Calculated properties

tetragonal Ag4AuTe5 [I4/m] by r2SCAN+rVV10 => unscreened Drude ħω_p 5.35 eV, minimum unscreened ħω_p over polarizations 4.61 eV, first (lowest) plasmon energy 2.40 eV, transparency bandwidth above the plasmon resonance 0.00 eV, quasi-static Q_LSPR (−ε_1/ε_2) at 633 nm 2.4, solar absorptance α_s (opaque) 29 %
RbLiZnO2 [I-4m2] by r2SCAN => theoretical bandgap energy 2.87 eV